{"formula": "ordered GeSe₀.₇₅S₀.₂₅", "sg": "P1̄", "case": "Wᵢ, chemically ordered alloy", "xc": "r2SCAN+rVV10", "remark": "this charge state isn't settled", "dNN(W–Ge) at q = 0 [angstrom]": 2.43}